hydroxylated monoclinic HfO2(001), with 7.6 bridging OH per nm², then modified (OH replaced by Br: 3.8 per nm²), recoil ejection of HfBr from the surface, E_kick = 11.91 eV away from the surface along its normal, on HfBr as a whole incl. bridging ligands, single run, 5 Hf-O and 1 Br-Hf anchoring bonds, Hf 2.60 Å below the topmost atom, 1.06 nm² cell, 0 K, fragment tracked as kicked atoms with attached ligands, dissociated ones removed; r²SCAN molecular dynamics (remark: may be off, as the trajectory didn't conserve energy well); kinetic energy of the departing fragment along the normal (at 253.3 fs): 0.91 eV; kinetic energy of the departing fragment along the normal (at 313.3 fs): 0.94 eV; kinetic energy of the departing fragment along the normal (at 368.52 fs): 1.24 eV; kinetic energy of the departing fragment along the normal (at 424.74 fs): 0.80 eV; kinetic energy of the departing fragment along the normal (at 499.67 fs): 0.44 eV; kinetic energy of the departing fragment along the normal (at 595.02 fs): 0.41 eV